Crystal	Symmetry	System	Method	Remark	Result	measured
In3PAsSb	P3m1	-	PBE	-	heat of formation -0.17 eV atom⁻¹	-
rhombohedral Ga₅AlAs₆	R3	+1.2% biaxial strain in the (0001) plane	PBE	doubtful: the gap is so narrow that the bands may be inverted	hole conductivity effective mass (directional harmonic mean) 0.064 m_e	-
tetragonal Cd₇Pb	P4/mmm	-	r2SCAN	-	mass per unit volume 8.899 g cm⁻³; mean nearest-neighbour (NN) spacing 3.128 Å; unit-cell edge length a 4.525 Å; c-axis lattice parameter 9.061 Å; mean Pb-site bond distance (CN = 12) 3.267 Å	-
Cs2Au2Br3Cl3	Fmm2	-	HSE06	-	calculated energy band gap 0.80 eV	-
trigonal GaAlAs₂	P3m1	-	HSE03	-	calculated lowest direct bandgap 1.408 eV	-
monoclinic Ga₅AlP₆	Cm	-3% uniaxial strain along [010]	HSE06@PBE	-	calculated lowest direct bandgap 2.426 eV	-
orthorhombic AlB₂Sb₃	Fmm2	-	HSE06	-	calculated energy band gap 0.00 eV	-
tetragonal Ba₃GeSe₄	P4/mmm	-	PBEsol	-	hole conductivity effective mass (directional harmonic mean) 0.514 m_e; G_VRH 22.97 GPa; Hill Young's modulus E_H 58.38 GPa; c11 73.66 GPa; c12 41.54 GPa	-
trigonal Pb₃S₂Se	P3̄m1	-	PET-OMat-S (machine-learned potential)	-	G_VRH 25.09 GPa; Hill Young's modulus E_H 63.99 GPa; c11 78.97 GPa; c12 25.71 GPa; c13 37.52 GPa; c33 67.85 GPa	-
tetragonal WIrO₆	P4/mmm	-2.4% uniaxial strain along [001]	r2SCAN	-	mean atomic volume 13.3 Å³ per atom	-
LiBiCr4O8	Imm2	-	PBEsol	-	highest spin magnetic moment among all atomic sites 2.308 Bohr magnetons	-
trigonal NbSi₃C₄	P3m1	-	GFN1-xTB (tight binding)	-	N(E) within ~0.2 eV of E_F 0.542 states/eV per atom	-
SnSi2O6	C222	-	rigid-ion Morse (force field)	-	mean atomic volume 16.8 Å³ per atom	-
tetragonal perovskite BaTiO₃	-	+1.5% biaxial strain in the (001) plane, other dimensions held	GW (G0W0 from PBE)	-	calculated lowest direct bandgap 3.797 eV	unstrained BaTiO3 (tetragonal, P4mm): smallest direct gap = 3.05 eV (single crystal, 298 K, from k^2 extrapolation, optical absorption edge)
orthorhombic Tl₂MnO₃	Pnma	-	r2SCAN	-	net spin moment 0.50 Bohr magnetons per atom	-
orthorhombic W₃Ta₃PtAg	Pmmm	-	LDA	-	N(E) within ~0.2 eV of E_F 0.814 states/eV per atom	-